With HSE06-D3(BJ)//r2SCAN+rVV10, we obtain for the reaction Zr* + F* + Hdmae(g) → Zr(dmae)* + HF(g) (dmae = 2-dimethylaminoethoxide) at a top Zr atom (originally bonded to 6 F; already out on the surface, 6.4 Å from its lattice site) on fluorinated m-ZrO2(-111) with 18.0 F/nm² (in a rebuilt form of the surface, 1.33 nm² cell) (remark: not checked against measurements; the surface has many rebuilt forms, and lower ones may exist; the surface is metastable, as it has a lower form) a reaction energy for uptake of the ligand of -0.95 eV.
With HSE06-D3(BJ)//r2SCAN+rVV10, we obtain for the reaction Pd(C2H5)* + Cl* + C2H6(g) → Pd(C2H5)2* + HCl(g) at a top Pd atom (originally bonded to 4 Cl) on α-PdCl2 (110) surface (1.55 nm² cell) (remark: not checked against measurements; a state may be metastable) a reaction energy for uptake of the ligand of 1.36 eV.
Calculations on the reaction Ga* + F* + Ga(NMe2)3(g) → Ga(NMe2)* + GaF(NMe2)2(g) at a top Ga atom (originally bonded to 6 F) on GaF3(01-12) at its sixfold site (2.01 nm² cell) with rev-vdW-DF2//r2SCAN+rVV10 (remark: not checked against measurements; a state may be metastable) yield a reaction energy for uptake of the ligand of -0.54 eV.
With r2SCAN+rVV10, we obtain for the reaction BaCl* + F* + SiCl4(g) → BaCl2* + SiFCl3(g) at a top Ba atom (originally bonded to 7 F) on BaF2(111) (1.48 nm² cell) (remark: not checked against measurements) a reaction energy for uptake of the ligand of -0.73 eV.
With rev-vdW-DF2//r2SCAN+rVV10, we obtain for the reaction Sn* + F* + NH3(g) → Sn(NH2)* + HF(g) at a top Sn atom (originally bonded to 5 O and 1 F) on fluorinated rutile SnO2(110), with 9.3 F per nm² (1.29 nm² cell) (remark: not checked against measurements; a state may be metastable; sensitive to the slab's thickness) a reaction energy for uptake of the ligand of 0.23 eV.
Calculations on the reaction Al(acac)2* + F* + Sn(acac)2(g) → Al(acac)3* + SnF(acac)(g) at a top Al atom (originally bonded to 6 F) on sixfold-coordinated site on the α-AlF3 (01-12) surface (1.92 nm² cell) with HSE06-D3(BJ)//r2SCAN+rVV10 (remark: not checked against measurements; a state may be metastable; crowded by its periodic images) yield a reaction energy for uptake of the ligand of 0.45 eV.